RPBE predicts that the Ti2CSi (010) surface (space group Pmc21) (t_film = 4.7 Å) has a N(E) within ~0.2 eV of EF of 0.883 states/eV per atom.
DFT (PBE) predicts that the HfWO4 (101) surface (space group P4/mmm) (t_film = 5.7 Å) has a N(E) within ~0.2 eV of EF of 0.638 states/eV per atom.
DFT (PBE) predicts that the (10-11) surface of W6Cr7 (space group R-3m) (12.4 Å film) (remark: doubtful) has a N(E) within ~0.2 eV of EF of 1.066 states/eV per atom.
r2SCAN meta-GGA predicts that the (0001) surface of Ag (space group R-3m) (21.8 Å film) has a N(E) within ~0.2 eV of EF of 0.288 states/eV per atom.
DFT (PBEsol) predicts that the (11-20) surface of ThPd2H2 (space group P6/mmm) (9.2 Å film) has a N(E) within ~0.2 eV of EF of 0.462 states/eV per atom.
DFT (PBE) predicts that Ti4CrFe2Ni (space group R3m) has a N(E) within ~0.2 eV of EF of 0.723 states/eV per atom, a Hill-averaged shear modulus GH of 72.37 GPa, a VRH-averaged elastic modulus E of 191.0 GPa, a stiffness matrix element C11 of 266.4 GPa, a stiffness matrix element C12 of 126.5 GPa and a stiffness matrix element C13 of 135.7 GPa.
r2SCAN meta-GGA gives ZrTiSi2 (space group P21/m) a N(E) within ~0.2 eV of EF of 0.274 states/eV per atom.
LDA (VWN) predicts that the Th2Ga (100) surface (space group I4/mcm) (t_film = 11.2 Å) (remark: doubtful) has a N(E) within ~0.2 eV of EF of 1.312 states/eV per atom.
r2SCAN meta-GGA predicts that Ni3Cu2Al5 (space group P4/mmm) has a N(E) within ~0.2 eV of EF of 0.262 states/eV per atom.
DFT (PBEsol) gives the (11-20) surface of TaNbN (space group P3m1) (7.7 Å film) a N(E) within ~0.2 eV of EF of 0.623 states/eV per atom.
revPBE gives the MnCoPdNi (110) surface (space group Pmm2) (t_film = 8.5 Å) a N(E) within ~0.2 eV of EF of 0.887 states/eV per atom, an electron spin polarization in an energy window around EF of -60.96 % and a largest single-site spin moment (m_max) of 3.993 μ_B.
r2SCAN meta-GGA gives the WC-type molybdenum mononitride (11-20) surface (t_film = 8.5 Å) a N(E) within ~0.2 eV of EF of 0.553 states/eV per atom.
DFT-LDA gives a (100)-oriented slab of AgCuAl (around 8 angstroms thick, outermost silver swapped out for platinum) (remark: doubtful) a N(E) within ~0.2 eV of EF of 0.373 states/eV per atom.
DFT-LDA predicts that the PtNiSi2 (010) surface (space group Pmc21) (t_film = 5.9 Å) has a N(E) within ~0.2 eV of EF of 0.626 states/eV per atom.
DFT (PBEsol) gives the AuCuSn2 (010) surface (space group Imm2) (t_film = 15.7 Å) a N(E) within ~0.2 eV of EF of 0.450 states/eV per atom.
r2SCAN meta-GGA predicts that the Fe3Co2 (010) surface (space group Fmmm) (t_film = 5.9 Å) has a N(E) within ~0.2 eV of EF of 0.734 states/eV per atom, an electron spin polarization in an energy window around EF of -64.07 % and a largest single-site spin moment (m_max) of 2.918 μ_B.
r²SCAN+rVV10 gives the V2Cl (001) surface (space group C222) (t_film = 11.5 Å) a N(E) within ~0.2 eV of EF of 1.532 states/eV per atom.
RPBE predicts that the (10-10) surface of Ti (space group P6/mmm) (5.1 Å film) has a N(E) within ~0.2 eV of EF of 2.037 states/eV per atom.
r2SCAN meta-GGA predicts that the Ta2NbP3 (010) surface (space group Amm2) (t_film = 9.9 Å) (remark: doubtful: the cells may differ in a second way, such as a distortion that only some of them made, so their differences needn't come from the stated change) has a N(E) within ~0.2 eV of EF of 0.465 states/eV per atom.
DFT (PBE) gives TaW2Mo2 (space group Fmm2) a N(E) within ~0.2 eV of EF of 0.463 states/eV per atom.
DFT (PBEsol) predicts that InAlAsSb (space group R3m) (remark: doubtful) has a N(E) within ~0.2 eV of EF of 0.040 states/eV per atom.
DFT (PBE) gives the Si2CGe (11-20) surface (space group R3m) (t_film = 5.2 Å) a N(E) within ~0.2 eV of EF of 0.323 states/eV per atom.
DFT (PBE) gives the TiCo2Al (110) surface (space group P4/mmm) (t_film = 6.2 Å) a N(E) within ~0.2 eV of EF of 0.635 states/eV per atom and a largest single-site spin moment (m_max) of 0.000 μ_B.
DFT (PBEsol) gives the Li5Mg (10-10) surface (space group P-62m) (t_film = 18.3 Å) a N(E) within ~0.2 eV of EF of 0.500 states/eV per atom.